Simulation summary

| Formula | Symmetry | Case | Method | Remark | Average electron effective mass [m_e] |
|---|---|---|---|---|---|
| cadmium gallate | R3m | - | PBE | - | 0.21 |
| PtS₂Se₂Sn | - | two-dimensional crystal | PBE | doubtful: the result may have an error that comes from the set-up or the analysis | 0.52 |
| lithium antimonate | R3̄ | under biaxial strain of -1.5% in the (112̄0) plane | PBE | - | 0.44 |
| AlClInP | R3m | - | PBE+D3(BJ) | - | 0.36 |
| ordered ZnGeAs₀.₅P₁.₅ | C2 | - | SCAN | - | 0.23 |
| CdS₆Sn₅ | Pm | ε_biax = +1.5% in the (010) plane, all other strains zero | r2SCAN+rVV10 | - | 0.34 |
| SnSi5C6 | Pm | - | GLLB-SC | - | 0.31 |
| KO₆ScTi₂ | I4̄2m | - | PBE | - | 1.34 |